tetragonal ZnAl$_{2}$GeN$_{4}$ (No. 121), hole transport / r²SCAN + spin-orbit coupling / thermoelectric power at 600 K and a carrier density of 1e+18 cm⁻³ 788 uV/K / thermoelectric power at 600 K and a carrier density of 1e+19 cm⁻³ 590 uV/K / thermoelectric power at 600 K and a carrier density of 1e+20 cm⁻³ 394 uV/K / thermoelectric power at 600 K and a carrier density of 1e+21 cm⁻³ 213 uV/K
monoclinic Fe(H$_{2}$PO$_{4}$)$_{2}$·2H$_{2}$O (No. 14) / r²SCAN+U+rVV10 / heat of formation -1.62 eV/atom
tetragonal Y$_{5}$P$_{4}$S (No. 87) / DFT-r2SCAN / Tc with μ* = 0.10 0.00 K / Tc with μ* = 0.16 0.00 K
cubic Ba$_{2}$AlNbO$_{6}$ (No. 225) / DFT-r2SCAN / highest LO frequency of the IR-active modes 675 1/cm
NbPtGa (F-43m), electrons / HSE06 + spin-orbit coupling / thermoelectric power at room temperature and a carrier density of 1e+18 cm⁻³ -414 uV/K / thermoelectric power at room temperature and a carrier density of 1e+19 cm⁻³ -224 uV/K / thermoelectric power at room temperature and a carrier density of 1e+20 cm⁻³ -79 uV/K / thermoelectric power at room temperature and a carrier density of 1e+21 cm⁻³ -29 uV/K
cubic Cu$_{3}$N / DFT-r2SCAN / centroid of the Cu-projected phonon DOS 156 1/cm / centroid of the N-projected phonon DOS 587 1/cm
C6H5O3PSn (Cc), electrons / r²SCAN + spin-orbit coupling / thermoelectric power at 900 K and a carrier density of 1e+18 cm⁻³ -771 uV/K / thermoelectric power at 900 K and a carrier density of 1e+19 cm⁻³ -572 uV/K / thermoelectric power at 900 K and a carrier density of 1e+20 cm⁻³ -374 uV/K / thermoelectric power at 900 K and a carrier density of 1e+21 cm⁻³ -172 uV/K
rhombohedral CaBiO$_{3}$ (No. 146), hole transport / HSE06 + spin-orbit coupling / thermoelectric power at 600 K and a carrier density of 1e+18 cm⁻³ 745 uV/K / thermoelectric power at 600 K and a carrier density of 1e+19 cm⁻³ 547 uV/K / thermoelectric power at 600 K and a carrier density of 1e+20 cm⁻³ 349 uV/K / thermoelectric power at 600 K and a carrier density of 1e+21 cm⁻³ 154 uV/K
Mn5O9F (P1) / r²SCAN+U+rVV10 / isochoric specific heat capacity (298 K) 0.599 J/g·K
sulvanite-type Cu$_{3}$TaS$_{4}$ (No. 215) / DFT-r2SCAN / average linear TEC at T = 100 K 8.7 10⁻⁶/K / average linear TEC at T = 200 K 13.2 10⁻⁶/K / average linear TEC at room temperature 14.4 10⁻⁶/K / average linear TEC at T = 400 K 14.8 10⁻⁶/K / average linear TEC at T = 500 K 15.0 10⁻⁶/K / average linear TEC at T = 700 K 15.2 10⁻⁶/K
MnNb2O6 (Pbcn) / r²SCAN+U / mean force-constant self-term for Mn 130 N/m / mean force-constant self-term for Nb 515 N/m / mean force-constant self-term for O 219 N/m
monoclinic Y$_{4}$Te$_{3}$S$_{4}$ (No. 12) / r²SCAN+rVV10 and r²SCAN / strongest infrared line wavenumber 258 1/cm / integrated intensity of the strongest infrared absorption band 1690 km/mol / ΣI_IR 4905 km/mol / highest LO frequency of the IR-active modes 328 1/cm